First-principles data

When the reaction GeH2(g) + H* → GeH3* (insertion in a surface bond) at a surface Si atom that is rebonded to a step on H-terminated Si(001)-(2×1) with rebonded SB steps (4.73 nm² simulation cell) is calculated with r2SCAN+rVV10, the Ge-Si distance at the transition state (a bond that the reaction forms) is 2.41 Å, the Ge-H distance at the transition state (a bond that the reaction forms) is 1.71 Å, the Si-H distance at the transition state (a bond that the reaction breaks) is 1.80 Å and the lower bound on the transition state's imaginary frequency is 266 cm-1.